At the r2SCAN meta-GGA level, Rb2Tl2V2O7 (space group P-3m1) shows a net magnetization of 0.00 μ_B/atom.

At the r2SCAN meta-GGA level, GaSiO3 (space group P-31m) shows a net magnetization of 0.00 μ_B/atom.

At the r²SCAN+rVV10 level, ScSbO4 (space group Cmmm) shows a net magnetization of 0.00 μ_B/atom.

According to r2SCAN meta-GGA, orthorhombic antiperovskite Ca3GeO (space group Pnma) has a net magnetization of 0.00 μ_B/atom.

According to r2SCAN meta-GGA, MgIr2Si (space group Fm-3m) has a net magnetization of 0.00 μ_B/atom.

According to r²SCAN+rVV10, ThTiO4 (space group I41/amd) has a net magnetization of 0.00 μ_B/atom.

According to r²SCAN+rVV10, antiperovskite La3PbC has a net magnetization of 0.00 μ_B/atom.

According to HSEsol, Cd24Be5SnSe30 (space group C2) has a net magnetization of 0.00 μ_B/atom.

At the r2SCAN meta-GGA level, FeCo4Al3 (space group P4/mmm) (remark: the magnetic order is undecided) shows a net magnetization of 0.68 μ_B/atom.

According to HSE06 hybrid DFT, Na3GeTaSi3O12 (space group Cc) has a net magnetization of 0.00 μ_B/atom.

According to HSE06 hybrid DFT, Pb15CrTe16 (space group Im-3m) has a net magnetization of 0.12 μ_B/atom.

At the r2SCAN meta-GGA level, SrNi2Al9 (space group P6/mmm) shows a net magnetization of 0.00 μ_B/atom.

At the r²SCAN+U level, Cu15Mg8GeO32 (space group C2/m) (remark: the magnetic order is undecided) shows a net magnetization of 0.02 μ_B/atom.

According to r2SCAN meta-GGA, MoCo (space group R-3m) (remark: the magnetic order is undecided) has a net magnetization of 0.57 μ_B/atom.

According to r2SCAN meta-GGA, Ca2Ga3Si (space group Pmm2) has a net magnetization of 0.00 μ_B/atom.

According to r2SCAN meta-GGA, Sc3MgIr4 (space group R-3m) has a net magnetization of 0.00 μ_B/atom.

According to r2SCAN meta-GGA, Ag3BO3 (space group R-3c) has a net magnetization of 0.00 μ_B/atom.

At the r²SCAN+rVV10 level, NaInTe2 (space group Ibam) shows a net magnetization of 0.00 μ_B/atom.

At the HSE06 hybrid DFT level, CaMo5O8 (space group P2_1/c) shows a net magnetization of 0.00 μ_B/atom.

According to r²SCAN+rVV10, ordered Zr0.75Ti0.25N (space group R-3m) has a net magnetization of 0.00 μ_B/atom.

According to r2SCAN meta-GGA, CuGaGeS4 (space group I-4) has a net magnetization of 0.00 μ_B/atom.

At the r2SCAN meta-GGA level, GeSiTe3 (space group P2_1/c) shows a net magnetization of 0.00 μ_B/atom.

At the r²SCAN+rVV10 level, TeSe4 (space group Cc) shows a net magnetization of 0.00 μ_B/atom.

At the DFT (PBEsol) level, InIrO4 (space group Cmmm) shows a net magnetization of 0.00 μ_B/atom.

At the r²SCAN+rVV10 level, NaCl-type ScO shows a net magnetization of 0.00 μ_B/atom.

According to r2SCAN meta-GGA, Ag3V4O12 (space group P2/c) (remark: the magnetic order is undecided) has a net magnetization of 0.05 μ_B/atom.

According to r²SCAN+rVV10, GaGe2Sb (space group R3m) has a net magnetization of 0.00 μ_B/atom.

At the PBE0 level, HfGeO4 (space group I4_1/a) shows a net magnetization of 0.00 μ_B/atom.

At the r2SCAN meta-GGA level, Sc3IrO7 (space group C222_1) shows a net magnetization of 0.00 μ_B/atom.

According to r2SCAN meta-GGA, Ta2Ni5 (space group Ibam) has a net magnetization of 0.00 μ_B/atom.

According to r2SCAN meta-GGA, Sc3ReSi3 (space group P2_1/c) has a net magnetization of 0.00 μ_B/atom.

According to r2SCAN meta-GGA, SrMg2Cu2 (space group C2/m) has a net magnetization of 0.00 μ_B/atom.